r2SCAN meta-GGA run on Al2Sr3P4 (space group C2/c) finished: net magnetization = 0.00 μB/atom
r2SCAN meta-GGA run on Na2Ti6O13 (space group C2/m), (20-1) surface finished: surface energy γ = 0.83 J m-2
r2SCAN meta-GGA run on Al3O3N(11-20) (space group R-3m) finished: surface energy γ = 2.48 J m-2
r²SCAN+rVV10 run on MgCaS2 (space group R-3m) finished: heat of formation = -2.06 eV/atom
r2SCAN meta-GGA run on MnGa2 (space group P4/mmm), (001) surface finished: r2SCAN molecular adsorption energy of H2O = -0.36 eV
r²SCAN+rVV10 run on Zr3S(141) (space group P42/n) finished: surface energy γ = 1.80 J m-2
r²SCAN+rVV10 run on Cd3ZnSe4 (space group I-42m), (102) surface finished: surface energy γ = 0.49 J m-2
r2SCAN meta-GGA run on VAl2Li3O6 (space group C2/m) finished: D_calc = 3.67 g/cm3, energy relative to the most stable decomposition products = 40 meV per atom, energy of cohesion = 5.60 eV/atom
HSE06 hybrid DFT run on SnIn2ZnO6 (space group Ibca) finished: calculated smallest direct gap = 2.64 eV, calculated band gap with SOC = 2.64 eV
r2SCAN meta-GGA run on Al2Ru(105) (space group I4/mmm) finished: surface energy γ = 2.04 J m-2
the study of a defect (r²SCAN+rVV10, against HSE06's band edges) run on β-InSe (space group P63/mmc), Cd on In's site finished: defect formation enthalpy at mid-gap E_F under the growth conditions most favourable to the defect = 0.65 eV
r²SCAN+rVV10 run on AgBaLi3 (space group P21/m) (remark: the magnetic order is undecided) finished: max. atomic moment = 0.09 μ_B, magnetization = 0.04 T, Fermi-level spin polarization magnitude = 5 %
r2SCAN meta-GGA run on AlFeBi2O6 (space group Pc) finished: net magnetization = 0.00 μB/atom
r²SCAN+rVV10 run on SnBiSe2Br(310) (space group C2/m) finished: surface energy γ = 0.29 J m-2
r²SCAN+rVV10 run on MnTl2Cl4 (space group I4/mmm) finished: max. atomic moment = 4.34 μ_B, magnetization = 0.00 T, magnetic energy difference ΔE = E_other − E_FM (lowest-energy other order) = -61 meV per magnetic atom
B3LYP run on InAg8La7O16 (space group R-3m) finished: calculated E_gap = 3.70 eV
B3LYP run on BiLuO4 (space group P4212) finished: calculated E_gap = 2.37 eV
r²SCAN+rVV10 run on Rb2Se2 (space group P-62m) finished: net magnetization = 0.00 μB/atom
r²SCAN+rVV10 run on YPtCu (space group Cmcm) finished: D_calc = 10.44 g/cm3, energy relative to the most stable decomposition products = 43 meV per atom, energy of cohesion = 5.69 eV/atom, DOS(E_F) = 0.45 per eV per atom
RPA, on RPBE's structures run on Pd3Li(111) (space group Pm-3m), sites: 1 finished: E_ads(S) from the RPA = -1.80 eV
r²SCAN+rVV10, against HSE06's band edges run on Be4CdTe5 (space group I-4m2), K(Cd) finished: acceptor ionization energy ΔE_A from the valence band edge = 0.52 eV, deepest defect level measured from the nearest band edge = 0.52 eV
r2SCAN meta-GGA run on CaLaAl (space group P63/mmc), (11-23) surface finished: surface energy γ = 0.98 J m-2
r2SCAN meta-GGA run on anti-Ruddlesden-Popper Bi2Ba4O finished: elongation of the Wulff shape = 1, equilibrium crystal shape (ECS) flatness = 1.44, dominant facet family's share of the equilibrium crystal shape (ECS) area = 37 %, ⟨γ⟩_Wulff = 0.42 J m-2, formation energy at a particle size of 5 nm = -1.566 eV/atom, Wadell sphericity of the Wulff polyhedron = 0.89
HSE06 hybrid DFT run on triclinic NdBO3 (remark: 4f levels left out) finished: calculated smallest direct gap = 6.95 eV, calculated band gap with SOC = 6.79 eV